DFT results

formula & case & theory & remark & Arrhenius activation energy for desorption of the gaseous product at 250 °C [eV] & log10 of the desorption rate constant of the gaseous product in s⁻¹ at 250 °C \\
\hline
amorphous SiO$_{2}$ with 4.1 OH/nm² & reaction O-H* + Hf(OiPr)4 → O-Hf(OiPr)3* + iPrOH (Hf(OiPr)4 = tetraisopropoxohafnium), 1.45 nm² cell, gas at 10 Pa & transition-state theory on rev-vdW-DF2//r2SCAN+rVV10 & not checked against measurements; one patch of a glass that a learned potential made; the slab has a lower form & 0.73 & 10.6 \\